1. H at an interstitial site near the interface between the WSe₂ monolayer and its amorphous Al₂O₃ overlayer, site 0.4 Å deep in the WSe₂ monolayer from interface 2, bound to 1 O (charge +1) or to 1 Al (charge -1): r2SCAN+rVV10 (remark: one site in one model; shallow levels aren't counted; includes a wider rearrangement of the stack; its depth differs with its charge) stable charge q (EF at the ML WSe₂ VBM) 1 e, stable charge state with the Fermi level at the conduction band minimum of monolayer WSe₂ -1 e